Simulation summary

| formula | symmetry | case | theory | defect's formation energy in mid-gap, under the growth that favours it [eV] |
|---|---|---|---|---|
| TlAs2O6 | P-31m, No. 162 | H(i) | the study of a defect (r2SCAN, against HSE06's band edges) | -0.07 |